Q: What does DFT (r2SCAN) give for Ni$_3$SiZr$_2$ (P6$_3$/mmc)?
A: The net spin moment is 0.00 Bohr magnetons per atom.

Task: estimate the DFT (r2SCAN) result for CoFe$_{10}$Zn (P4/mmm).
Answer: net spin moment 2.36 Bohr magnetons per atom

Task: estimate the DFT (r2SCAN) result for AuInO$_2$ (C2/m).
Answer: net spin moment 0.00 Bohr magnetons per atom

Q: What does DFT (r2SCAN) give for Al$_2$Co$_3$Fe (P4/mmm)?
A: The net spin moment is 0.87 Bohr magnetons per atom.

Task: estimate the DFT-PBEsol result for Ga$_6$KPt (P4/mmm).
Answer: net spin moment 0.00 Bohr magnetons per atom

Task: estimate the r²SCAN+rVV10 result for HfMg$_2$S$_4$ (Cmmm).
Answer: net spin moment 0.00 Bohr magnetons per atom

Task: estimate the r²SCAN+D4 result for BPt$_2$ (P$\bar{3}$m1).
Answer: net spin moment 0.00 Bohr magnetons per atom

Q: What does r²SCAN+rVV10 give for BiTh$_2$ (I4/mmm)?
A: The net spin moment is 0.00 Bohr magnetons per atom.

Q: What does r²SCAN+rVV10 give for AlLaO$_5$Sr$_2$ (Ima2)?
A: The net spin moment is 0.00 Bohr magnetons per atom.

Task: estimate the r²SCAN+U result for BeMg$_{32}$O$_{40}$V$_7$ (P4/m) (remark: the magnetic order is undecided).
Answer: net spin moment 0.04 Bohr magnetons per atom

Q: What does DFT (r2SCAN) give for Cd$_2$O$_6$ScTa (P2$_1$/c)?
A: The net spin moment is 0.00 Bohr magnetons per atom.

Q: What does r²SCANh give for As$_2$Ga$_{13}$In$_{14}$P$_{27}$ (R3)?
A: The net spin moment is 0.00 Bohr magnetons per atom.

Task: estimate the DFT (r2SCAN) result for Zr6O (P-31m).
Answer: net spin moment 0.00 Bohr magnetons per atom

Q: What does DFT (r2SCAN) give for CoFe$_6$Pd$_3$ (C2/m)?
A: The net spin moment is 2.01 Bohr magnetons per atom.

Q: What does DFT (r2SCAN) give for BiO$_{64}$Zr$_{31}$ (I$\bar{4}$m2)?
A: The net spin moment is 0.00 Bohr magnetons per atom.

Task: estimate the DFT (r2SCAN) result for K3LaIr6O19 (R3).
Answer: net spin moment 0.00 Bohr magnetons per atom

Q: What does DFT (r2SCAN) give for As$_2$BaCo$_8$Ge$_3$Mn$_3$ (P4/mmm) (remark: the magnetic order is undecided)?
A: The net spin moment is 0.00 Bohr magnetons per atom.

Q: What does DFT-PBEsol give for KN$_6$PSi$_2$Sr$_2$ (P2$_1$/c)?
A: The net spin moment is 0.00 Bohr magnetons per atom.

Q: What does DFT-PBEsol give for Hf$_2$N$_2$Te (P$\bar{3}$m1)?
A: The net spin moment is 0.00 Bohr magnetons per atom.

Task: estimate the DFT (r2SCAN) result for Na$_5$S$_6$SbSe$_2$W (I$\bar{4}$).
Answer: net spin moment 0.00 Bohr magnetons per atom

Q: What does r²SCAN+rVV10 give for NbSi$_4$Ti (F222)?
A: The net spin moment is 0.00 Bohr magnetons per atom.

Task: estimate the hybrid DFT (HSE06) result for alpha-lithium magnesium nitride (F$\bar{4}$3m).
Answer: net spin moment 0.00 Bohr magnetons per atom

Task: estimate the DFT (r2SCAN) result for Ag$_5$BiF$_8$ (I$\bar{4}$m2).
Answer: net spin moment 0.00 Bohr magnetons per atom

Q: What does r²SCAN+rVV10 give for Ge2ClF3 (P213)?
A: The net spin moment is 0.00 Bohr magnetons per atom.

Q: What does r²SCANh give for O$_9$Pr$_4$Sr$_3$ (P$\bar{3}$m1) (remark: 4f moments left out)?
A: The net spin moment is 0.00 Bohr magnetons per atom.

Task: estimate the hybrid DFT (HSE06) result for ordered Mg$_{0.8}$Zn$_{0.2}$O (R$\bar{3}$m).
Answer: net spin moment 0.00 Bohr magnetons per atom

Q: What does DFT (r2SCAN) give for Ni9Te8 (P-6m2)?
A: The net spin moment is 0.00 Bohr magnetons per atom.

Q: What does r²SCAN+rVV10 give for Nb$_5$Se$_4$ (I4/m)?
A: The net spin moment is 0.00 Bohr magnetons per atom.

Q: What does DFT (r2SCAN) give for Gd2Ge2O7 (P1) (remark: the magnetic order is undecided)?
A: The net spin moment is 0.00 Bohr magnetons per atom.

Q: What does r²SCAN+U give for HgMnO$_6$W (P312)?
A: The net spin moment is 0.33 Bohr magnetons per atom.

Task: estimate the DFT (r2SCAN) result for CuSbF6 (R-3).
Answer: net spin moment 0.00 Bohr magnetons per atom

Q: What does r²SCAN+rVV10 give for Ta2Ga5Al (I-4m2)?
A: The net spin moment is 0.00 Bohr magnetons per atom.